DFT results

We ran DFT (PBE) on the (010) surface of Pb3Se2Te [C2/m] (13.4 Å film) and found that its surface energy is 0.25 J/m².

We ran DFT (PBE) on the (10-10) surface of NiAs-type MnSb [P63/mmc] (10.6 Å film) and found that its surface energy is 0.81 J/m².